According to LDA, an Ir3Zn(1 0 0) slab (space group Imm2) (8.2 Å film) (remark: doubtful: it includes the strain energy of another functional's geometry) has a surface energy σ of 3.49 J/m^2.

At the HSE level, an orthorhombic PtSi(1 1 0) slab (space group Pnma) (6.1 Å film) shows a computed E_g of 0.00 eV. As measured, bulk PtSi (B31, Pnma) has a band gap of 0 eV (a metal, no gap).

At the HSE03 level, a Zr3FeCu(1 0 0) slab (space group C2/m) (3.9 Å film) (remark: doubtful: it includes the strain energy of another functional's geometry) shows a surface energy σ of 1.79 J/m^2.

At the SOGGA11 level, a tin atom occupying an indium lattice site in LaPd6In (space group P4/mmm) (1 in 4) shows a ΔE_sub of -0.47 eV.

According to GGA-PBEsol, La4Zn4Si3Ge (space group Imm2) has an atomic volume of 21.9 Å3/atom.

According to r²SCAN, a neutral strontium-on-lanthanum antisite defect (site 1 of 2) in Sr3La3Si4 (space group C2) (30-atom cell) has a mean outward displacement of first-shell atoms from the defect site of 0.061 angstrom and a max. displacement of host atoms of 0.078 angstrom.

According to r²SCAN, a niobium atom occupying a magnesium lattice site in MgO (6.25% Nb) has a net spin magnetic moment per cell of 3 μ_B and a largest local magnetic moment (spin contribution) of 1.690 μ_B.

At the r²SCAN level, a Zn2In3(1 0 1) slab (space group P4/mbm) (12.6 Å film) shows a surface energy σ of 0.47 J/m^2.

According to r2SCAN+SOC, a Pd2B(0 0 1) slab (space group Pnnm) (7.8 Å film) has a surface energy σ of 2.01 J/m^2.

According to HSE, a tin atom occupying an antimony lattice site (next to 1 Au, 2 Pt and 1 Sb) in Pt3AuSb8 (space group R-3) (1 in 16) has a DOS near E_F (about ±0.4 eV) of 0.198 states/eV per atom.

At the r²SCAN level, the (11-20) surface of NaCuBrI (space group P3m1) (6.5 Å film) shows a computed E_g of 2.70 eV.

At the r2SCAN+SOC level, a neutral silicon vacancy defect (site 1 of 2) in Mo2Si3C5 (space group Cm) (30-atom cell) shows a DOS near E_F (about ±0.4 eV) of 0.361 states/eV per atom.

According to SevenNet-0 (machine-learned potential), ScInGaAlO6 (space group R3) has an atomic volume of 10.7 Å3/atom.

According to HSE, an antimony atom occupying a mercury lattice site (site 5 of 7) in Hg7Se2Te5 (space group P1) (1 in 14) has a computed maximum gap around the Fermi energy of 0.365 eV and a computed HOMO-LUMO gap of 0.000 eV.

According to SCAN+rVV10, a lithium atom occupying a vanadium lattice site in L12 VIr3 (1 in 8) has a DOS near E_F (about ±0.4 eV) of 0.599 states/eV per atom.

At the GGA-PBEsol level, an Y5AgIn4(1 0 1) slab (space group P4/mmm) (10.5 Å film) shows a vacuum work function of 3.68 eV.

At the r2SCAN+rVV10 level, a Ra2PbTeO6(1 1 0) slab (space group Fm-3m) (9.2 Å film) shows an E_vac − E_VBM of 4.92 eV.

At the r²SCAN level, an ordered Ta0.25Nb0.75O2(0 0 1) slab (space group Immm) (7.0 Å film) (remark: doubtful: the cell may not be fully relaxed) shows a DOS near E_F (about ±0.2 eV) of 0.580 states/eV per atom.

At the PET-OMAD-S (machine-learned potential) level, ScVB4 (space group P6/mmm) shows a Hill shear modulus of 215.8 GPa, an E_Hill of 485.6 GPa, a stiffness matrix element C11 of 559.1 GPa, a stiffness matrix element C12 of 55.70 GPa, a stiffness matrix element C13 of 94.07 GPa and a stiffness matrix element C33 of 363.4 GPa.

At the r²SCAN level, HfZr2NbZn8 (space group Cm) shows an a-axis lattice constant of 8.877 angstrom, a lattice constant b of 5.125 angstrom and a unit cell dimension c of 8.913 angstrom.

At the r²SCAN level, a L12 MgPt3(1 1 1) slab (11.3 Å film) shows a vacuum work function of 4.87 eV.

According to TM, a (100)-cut slab of Ru4Ni3 (about 8 Å thick ({221} on the underlying cubic axes), with Fe for the outermost Ru) has a DOS near E_F (about ±0.2 eV) of 1.250 states/eV per atom, a spin polarisation in the vicinity of the Fermi level of -9.06 % and a largest local magnetic moment (spin contribution) of 2.933 μ_B.

At the MACE-MPA-0 (machine-learned potential) level, TaNb5Co4Cu2 (space group I4/mmm) shows an aggregate shear-wave velocity V_S of 2.177 km s⁻¹ and an elastic-constant Debye temperature T_D of 299.6 K.

According to AM05, HfZrTi2Fe4Ir4Ga4 (space group I-42m) has a DOS near E_F (about ±0.4 eV) of 0.367 states/eV per atom.